| crystal | system | method | remark | energy of the transition state less that on the clean surface, both relative to the gas [eV] |
|---|---|---|---|---|
| the reaction MoF6* → MoF5* + F* on Mo(110) precovered with 10.7 Si per nm² | 1.12 nm² cell | optB88-vdW//rev-vdW-DF2 | the same calculation in rev-vdW-DF2 missed its lab check on clean surfaces' barriers; the surface itself rearranges; only an estimate, as no saddle converged; the clean surface's value is doubtful; further bonds break past the saddle | 0.22 |